Computed values

Compound & Symmetry & System & Theory & Wavenumber of the lowest-lying optical phonon at the Brillouin zone centre (negative if imaginary) [cm-1] \\
\hline
HgZn4Te5 & I-4m2, #119 & at 2 GPa & SevenNet-0 (machine-learned potential) & 23.41 \\
CsCl-type PdIn & - & +2% biaxial strain in the (111) plane, other dimensions held & PBEsol & 122.8 \\